{"formula": "Ge6Se2Te3S", "sg": "C2", "case": "on the lattice of Sn6Se2Te3S", "xc": "r2SCAN meta-GGA", "lowest Γ-point phonon frequency excluding acoustic modes (imaginary reported as negative) [cm-1]": -84.68}
{"formula": "Sn3Ge5", "sg": "R3m", "xc": "r2SCAN meta-GGA", "V/N [Å³ per atom]": 27.4}